First-principles data

## ZnInAlTe4 [I-4, #82], substitutional Ge on the Al site, 1-in-5 replacement
HSE06 results
unit-cell edge length a: 6.203 Å
lattice constant c: 12.04 Å
⟨d⟩ from the doped site to its 4 NNs: 2.752 Å
change in cell volume per atom: 0.425 %

## Zr [Fm-3m, #225], substitutional Hf dopant, 1-in-27 replacement
r2SCAN results
unit-cell edge length a: 4.527 Å
⟨d⟩ from the doped site to its 12 NNs: 3.188 Å
change in cell volume per atom: -0.105 %

## Nb3VTe8, substitutional Sb on the Te site (next to 2 Nb and 1 V) in a sheet, 12.5% Sb substitution
r2SCAN results
remark: not the ground state
unit-cell edge length a: 7.368 Å
thickness t measured between outermost atomic centres: 3.691 Å
⟨d⟩ from the doped site to its 3 NNs: 2.810 Å
relative change in area per atom: -1.552 %

## MoSi2-type Au2Al [I4/mmm], In substituting for Al, 1 in 9
r2SCAN results
unit-cell edge length a: 3.368 Å
lattice constant c: 8.824 Å
⟨d⟩ from the doped site to its 14 NNs: 3.014 Å
change in cell volume per atom: 1.899 %